Simulation summary

crystal & space group & functional & result \\
\hline
Pm2S3 & R-3c & HSE06 & BTE-calculated κ_latt in the direction of easiest heat flow at 300 K (DFT-HSE06) 4.33 W m-1 K-1 \\
Sc2YO4 & Pm, no. 6 & r2SCAN & calculated E_gap 0.00 eV \\